First-principles data

- bare monoclinic HfO2(001), surface Hf atom (bonded to 4 O, and to 2 F of the adsorbate; 0.8 Å below the adsorbate-free surface's top heavy atom) beside reacted WF6 (split into F5OW (with O from the slab, on Hf) and F (on Hf)), coverage 0.95 per nm²: r²SCAN ΔSCF on r²SCAN+rVV10 geometries (remark: its lab check passed, but had no case like this; the surface is metastable, as it has a lower form; its calibration, in a metal, may not carry over; other products may be lower; less sure for a transition metal in a compound) Hf 4f7/2 core-level binding energy (CLBE, from the surface's pre-adsorption vacuum level, aligned to one measured peak) 22.38 eV
- dissociative ionization of gas-phase GaF$_2$I by electron impact to give GaF$_2$⁺ + I + 2e⁻: r²SCAN-D4//ωB97X-D3(BJ) (remark: not checked against measurements) reaction threshold energy from thermochemistry at 0 K 12.29 eV
- hydroxylated monoclinic ZrO2(-111), with 4.5 bridging OH per nm², reaction O-Hf(NEtMe)3* + H2O → O-Hf(NEtMe)2(OH)* + HNEtMe (co-reactant's ligand exchange; following O-H* + Hf(NEtMe)4 → O-Hf(NEtMe)3* + HNEtMe; the grafted Hf is bonded to two O of the surface), 1.33 nm² cell: r²SCAN+rVV10 d(H–N) at the TS (bond formed) 1.43 Å, d(Hf–O) at the TS (bond formed) 2.46 Å, R(O-H) in the transition-state geometry, bond broken 1.13 Å, R(Hf-N) in the transition-state geometry, bond broken 2.23 Å, lower bound on the imaginary frequency of the transition state 450 cm-1
- the gas-phase dissociative electron attachment e⁻ + n-C3F7OCF=CF2 → CF3CFCF2OCFCF2⁻ (rearranged) + F, parent molecule: perfluoro(propyl vinyl ether): B2GP-PLYP-D3(BJ)//ωB97X-D3(BJ) (remark: not checked against measurements) reaction threshold energy from thermochemistry at 0 K 1.38 eV
- Rh (space group Fm$\bar{3}$m), Bi_Rh at the unstable stacking fault along the 1/6[11$\bar{2}$] slip path on (111): r²SCAN (remark: not checked against measurements) segregation energy at the site closest to the fault plane (negative = bound) -0.278 eV, change in fault energy per 1% of sites, estimated for a dilute random solid solution -16.4 mJ/m²
- YReB$_4$ (space group Pbam), r2SCAN-optimized geometry with lattice parameters c < a < b: r²SCAN ballistic conductance per unit area across the (001) plane 0.275 ×10¹⁵ S/m², ballistic conductance per unit area across the (100) plane 0.316 ×10¹⁵ S/m², ballistic conductance per unit area across the (010) plane 0.219 ×10¹⁵ S/m², ballistic conductance per unit area across the (110) plane 0.302 ×10¹⁵ S/m², ballistic conductance per unit area across the (101) plane 0.304 ×10¹⁵ S/m², ballistic conductance per unit area across the (011) plane 0.272 ×10¹⁵ S/m²
- CrB-type NbB (space group Cmcm): rev-vdW-DF2 maximum phonon frequency without LO-TO splitting 651 cm-1, ZPE 0.073 eV/atom, lattice vibrational entropy at T = 298 K per mol of formula units 31.6 J/(mol K)
- amorphous TiO2 with 4.1 OH per nm², reaction Ru(tmm)(CO)3 → Ru(tmm)(CO)2* + CO (Ru(tmm)(CO)3 = tricarbonyl(trimethylenemethane)ruthenium) at a full inhibitor layer of trimethoxy(propyl)silane (bound by Si(nPr)(OMe)3 + H* → SiC5H13O2* + CH4O; 2.0 per nm²), less one molecule per cell,, 1.46 nm² cell, gas at 10 Pa: transition-state theory on optB88-vdW//r²SCAN+rVV10 (remark: not checked against measurements; an unconfirmed saddle; one patch of a glass that a learned potential made; with estimated vibrations) log10 of the net rate per site in s⁻¹ at 150 °C, ignoring competing reactions -13.7, log10 of the net rate per site in s⁻¹ at 250 °C, ignoring competing reactions -11.3, log10 of the net rate per site in s⁻¹ at 350 °C, ignoring competing reactions -9.6